Calculated properties

Formula & Space group & Functional & Remark & top zone-centre optical mode [cm^-1] \\
\hline
ZnIn₃AsS₄ & P1 & DFT-PBEsol & without LO-TO splitting & 315 \\